r2SCAN+rVV10 predicts that the PrCd(100)/Ag$_{2}$BaGeS$_{4}$(110) interface (remark: this method failed a lab check: work of separation) has a work of interfacial separation of 2.62 J m⁻².
r2SCAN+rVV10 gives I-4 Zr3Te(100) on F-43m ZnS(110) (remark: this method failed a lab check: work of separation) a work of interfacial separation of 1.86 J m⁻².
r2SCAN+rVV10 gives the KI(100)/ZnP$_{2}$(001) interface a work of interfacial separation of 0.471 J m⁻², a minimum distance across the interface d$_{min}$ of 2.95 angstrom and an interface dipole potential step ΔV of -1.65 eV.
r2SCAN+rVV10 gives Fm-3m RbF(100) on Fm-3m NaCl(100), fit 2 a work of interfacial separation of 0.203 J m⁻², a minimum distance across the interface d$_{min}$ of 2.24 angstrom and an interface dipole potential step ΔV of -0.966 eV.